C12H8N4O2 [C2/m] by rVV10 -> calculated smallest direct gap 1.290 eV
CS2 [P4_2/mnm], P = 1 GPa by HISS -> calculated smallest direct gap 3.867 eV
AuNa3Te2 [I4_132], +2.4% [111] uniaxial strain by HSE -> calculated smallest direct gap 2.916 eV, energy relative to the unstrained cell 1.217 meV/atom, uniaxial stress, positive in tension 0.564 GPa
Pb2CPNIBr [Pm] by HSE -> calculated smallest direct gap 2.622 eV